DFT results

Eu2Pd3AuGa4 (space group P4mm) by r²SCAN (remark: the magnetic order is undecided) => net spin moment 0.00 Bohr magnetons per atom
Ru4Ir5 (space group R-3m) by r²SCAN => net spin moment 0.00 Bohr magnetons per atom